DFT results

Task: estimate the G0W0@r2SCAN result for LaAlTeO₆ (P3̄1c, No. 163).
Answer: computed band gap by G0W0 6.57 eV

Task: estimate the G0W0@r2SCAN result for HoAlTeO6 (P312) (remark: 4f levels left out).
Answer: computed band gap by G0W0 6.47 eV